Calculated properties

Fe2CrCSn (P4/mmm) (-2% biaxial strain in the (001) plane) was studied in DFT-PBEsol (remark: doubtful), where its magnetocrystalline anisotropy energy (positive for an easy axis) equals -0.036 meV per atom and its magnetocrystalline anisotropy energy density (positive for an easy axis) equals -0.521 MJ/m³.
Zn8Pb (I4/mmm) was studied in SevenNet-l3i5 (machine-learned potential) (remark: without LO-TO splitting), where its ω_max(Γ) equals 148 cm^-1.